| formula | system | functional | remark | result |
|---|---|---|---|---|
| reduced-density amorphous InGaZnO₄ (ρ = 4.75 g cm⁻³) | O atom (bonded to 1 In, 1 Ga and 1 Zn; 3.51 Å from the defect) at an O vacancy (charge 0; the missing O was bonded to 1 In and 2 Ga; nearest metals Ga at 1.5 Å, In at 1.9 Å, Ga at 2.7 Å, Zn at 3.2 Å and Zn at 3.3 Å) | HSE06 on r2SCAN geometries | such values missed their lab check; a learned potential made the glass | ¹⁷O quadrupole coupling C_Q (eQV_zz/h) 5.36 MHz |
| amorphous In-Ga-Zn oxide (In:Ga:Zn = 1:3:6) | O atom (bonded to 1 Ga and 3 Zn at 1.90 to 2.22 Å), defect-free, quenched sample 4 | r2SCAN meta-GGA | such values missed their lab check; a learned potential made the glass | ¹⁷O quadrupole coupling C_Q (eQV_zz/h) -2.68 MHz; asymmetry ηQ of the quadrupole coupling tensor 0.67 |
| amorphous oxide of In and Ga in the atomic ratio 2:1 | O atom (bonded to 2 In and 1 Ga; 2.75 Å from the defect) at an O vacancy holding one H (charge -1; as H on metal; the missing O was bonded to 2 In and 1 Ga; nearest metals In at 1.8 Å, In at 2.2 Å, Ga at 2.9 Å, Ga at 3.2 Å and Ga at 3.2 Å) | HSE06 on r2SCAN geometries | such values missed their lab check; a learned potential made the glass; it may ionize in a larger cell; metals trap two of the electrons, and in HSE06 such forms are almost never as stable as charge +1 | ¹⁷O quadrupole coupling C_Q (eQV_zz/h) 4.30 MHz |
| amorphous oxide of In and Ga in the atomic ratio 3:1 | O atom (bonded to 2 In and 1 Ga; 3.63 Å from the defect) at interstitial H (charge +1; as a hydroxyl; nearest metals In at 2.5 Å, In at 2.7 Å, In at 2.7 Å, Ga at 2.8 Å and Ga at 2.9 Å) | LAK on r2SCAN geometries | such values missed their lab check; a learned potential made the glass; includes a lasting rearrangement of the glass | ¹⁷O quadrupole coupling C_Q (eQV_zz/h) 4.31 MHz |
| amorphous In2O3 | O atom (bonded to 3 In at 2.08 to 2.20 Å) (the higher in coupling of 2 such), defect-free, quenched sample 1 | r2SCAN meta-GGA | such values missed their lab check; a learned potential made the glass | ¹⁷O quadrupole coupling C_Q (eQV_zz/h) 3.47 MHz; asymmetry ηQ of the quadrupole coupling tensor 0.81 |
| amorphous phase of In-Ga-Zn-O with 4:1:1 cation stoichiometry | O atom (bonded to 2 In and 1 Ga at 1.83 to 2.09 Å), defect-free, quenched sample 3 | r2SCAN with semicore states | such values missed their lab check; a learned potential made the glass | ¹⁷O quadrupole coupling C_Q (eQV_zz/h) 5.19 MHz |
| amorphous oxide of In and Zn in the atomic ratio 5:1 | O atom (bonded to 3 In at 2.06 to 2.26 Å), defect-free, quenched sample 1 | LAK on r2SCAN geometries | such values missed their lab check; a learned potential made the glass | ¹⁷O quadrupole coupling C_Q (eQV_zz/h) 3.25 MHz |
| amorphous phase of In-Ga-Zn-O with 2:2:1 cation stoichiometry | O atom (bonded to 2 In, 1 Ga and 1 Zn at 1.87 to 2.59 Å), defect-free, quenched sample 2 | r2SCAN meta-GGA | such values missed their lab check; a learned potential made the glass | ¹⁷O quadrupole coupling C_Q (eQV_zz/h) -3.21 MHz; asymmetry ηQ of the quadrupole coupling tensor 0.83 |